Simulation summary

crystal, system, functional, remark, "E(-1/-2) − EV, with EV of amorphous Si3N4 [eV]", "E(-2/-3) − EV, with EV of amorphous Si3N4 [eV]"
N vacancy near the interface of a SiO2 layer on top of Si3N4, "d = 6.2 Å from interface 2 into a-Si3N4, local coordination 3 × Si", HISS, one site in one model; a metastable level in HSE06; the same calculation in HSE06 missed its lab check, 3.87, 3.93